Simulation summary

DFT-HSE06 run on ordered Sr0.5Ca0.5Ag [Amm2] finished: N(E) within ~0.2 eV of EF = 0.513 states/eV per atom, Fermi velocity averaged over the Fermi surface = 5.529 10⁵ m/s